First-principles data

1. Re4Fe2PtPd3 (P4mm, #99): r²SCAN-L net magnetic moment μ 0.39 μB per atom
2. CsCl-type NpTe: MS1 net magnetic moment μ 2.48 μB per atom
3. ZrMn2Zn3 (P4/mmm, #123), -3% biaxial strain parallel to (001): PBEsol net magnetic moment μ 0.00 μB per atom
4. Co2Ge (Pnma, #62), +1.6% [010] uniaxial strain: r2SCAN net magnetic moment μ 0.55 μB per atom
5. NbMn2Te6 (C2/m), +1.6% biaxial strain in the (010) plane, other dimensions held: rVV10 net magnetic moment μ 0.47 μB per atom
6. Hf5Mn4Co (P4/mmm, #123), lattice fixed to that of Hf5Ru4Co: r2SCAN net magnetic moment μ 0.90 μB per atom
7. HgMnF6 (C2/m, #12): rev-vdW-DF2 net magnetic moment μ 0.38 μB per atom
8. Ir2Co3Ag (P3m1, #156): PBEsol+SOC net magnetic moment μ 0.96 μB per atom
9. PdNi2Zn (P4/mmm, #123), lattice fixed to that of PdNi2Al: AM05 net magnetic moment μ 0.27 μB per atom
10. VCuCd2 (P4/mmm, #123), lattice fixed to that of VCuGa2: r2SCAN net magnetic moment μ 0.51 μB per atom
11. Ti2Co3Ag2 (R3m, #160): N12 net magnetic moment μ 0.43 μB per atom
12. La6GdSe8 (Fm-3m, #225), -3.6% biaxial strain parallel to (001): r2SCAN net magnetic moment μ 0.48 μB per atom
13. KPrS2 (R-3m, #166), -1.6% biaxial strain parallel to (0001): r2SCAN net magnetic moment μ 0.50 μB per atom
14. MnSeTe (P3m1, #156): r²SCAN+rVV10 net magnetic moment μ 1.02 μB per atom
15. Co4Cu3Al (Cm): r2SCAN net magnetic moment μ 0.79 μB per atom
16. Fe3CuSi4 (R3, #146): rMS-RPBEl net magnetic moment μ 0.15 μB per atom
17. VNi3 (P6_3/mmc, #194), lattice fixed to that of VCu3: PBEsol net magnetic moment μ 0.00 μB per atom
18. ErAlH6 (R-3m, #166): LDA net magnetic moment μ 0.37 μB per atom
19. CrRh6Sn (P4/mmm, #123): BLYP+SOC net magnetic moment μ 0.09 μB per atom
20. FeAlO4 (I4_1md, #109): HSE06 net magnetic moment μ 0.00 μB per atom
21. IrNi6Ag (P4/mmm, #123): r²SCAN+rVV10 net magnetic moment μ 0.68 μB per atom
22. FePdNi (P-6m2): AM05+SOC net magnetic moment μ 1.27 μB per atom
23. HfFeSb (P6_3mc, #186): WC net magnetic moment μ 0.30 μB per atom
24. CaRhCoP2 (I-4m2, #119), under 12 GPa: PBEsol net magnetic moment μ 0.00 μB per atom